SrCaAuAg (#216) by DFT-PBEsol → ΔHf -0.47 eV/atom
MgCd₂Te₃ (#36), -1.5% uniaxial strain along [001] by DSH → theoretical min. direct gap 2.615 eV
S (#20) by evGW@r2SCAN → theoretical Eg 3.63 eV [lab value: S (orthorhombic, Fddd): band gap = 2.6 eV]
Ba₂SrAu₃O₆ (#12) by HSE03 → volume 22.2 Å³/atom
BaAu (#194) by DFT-HSE06 → ΔHf -0.62 eV/atom
Ba₃ZrSnPbO₉ (#156) by DFT-PBEsol → Voigt–Reuss–Hill shear modulus 84.68 GPa, Young's modulus (Voigt–Reuss–Hill average) 212.5 GPa, frequency of the highest optical mode at Γ in the computed cell 758.4 1/cm, polycrystalline Poisson's ratio ν (Hill average) 0.255, isotropic aggregate VP 5.929 km s⁻¹, S-wave velocity of the polycrystalline material 3.400 km s⁻¹
hexagonal Li₃P by DFT-PBEsol → cell length a 4.201 Å, length of lattice vector c 7.504 Å, mass density 1.500 g cm⁻³, mean separation ⟨d⟩ between phosphorus and its 11 closest neighbors 2.604 Å [lab value: a = 4.27, c = 7.6 Å (DO18), density = 1.43 g/cm³ (hexagonal)]
Mo₃S₃Se₂Te (#8), +0.75% biaxial strain in the (001) plane by MACE-MPA-0+D3(BJ) (machine-learned potential) → lowest optical phonon frequency at Γ (imaginary shown as negative) 94.06 1/cm
CaLaPTe (#160) by DFT-HSE06 → theoretical min. direct gap 2.101 eV
TiMoAuAl (#47) by DFT-r2SCAN → ρ(300 K) 26.2 uOhm cm
LuTeH (P-6m2) by DFT (LDA) → compression modulus 87 GPa
HfZr₂ (#191), -1.5% biaxial strain in the (0001) plane by rev-vdW-DF2 (remark: without LO-TO splitting) → highest optical phonon frequency at Γ 176 1/cm
ZrAl2Ge (I4/mmm) by DFT-PBEsol → ΔHf -0.51 eV/atom
BaMgCu₂ (#160) by r2SCAN+D3(BJ) → D(E) averaged from about 0.2 eV below to about 0.2 eV above EF 0.544 states/eV per atom, average band velocity magnitude at EF 4.861 10⁵ m/s
Ga₂B₂AsBi₃ (#5) by vdW-DF3-opt2 → theoretical Eg 0.00 eV
BN (#187), -3% uniaxial strain along [1-100] by GFN1-xTB (tight binding) → elastic strain energy 20.75 meV/atom, uniaxial stress σ (positive in tension) -24.12 GPa